Computed values

Compound; Space group; Case; Method; Static k value
GaNbO4; F-43m, No. 216; +0.75% uniaxial strain along [110]; PBEsol; 4.3